Calculated properties

the reaction HCN* → CH* + N* on Co/Si-terminated CoSi(100) by r²SCAN+rVV10//rev-vdW-DF2 (remark: not checked against measurements; the energy of spin polarization is rev-vdW-DF2's; the slab's lower magnetic state isn't used) → energy of reaction with all species adsorbed separately -0.09 eV
substitutional Mo atom in the topmost atomic layer of the stepped Ir(211) surface by r²SCAN+rVV10 on rescaled rev-vdW-DF2 geometries (remark: the same calculation in rev-vdW-DF2 missed its lab check on pure metals) → E_sub (Mo replacing Ir, solid Mo and Ir as references) -0.60 eV, segregation energy ΔE_seg referenced to a like site 4.6 Å beneath the surface (negative values favour this site) 0.53 eV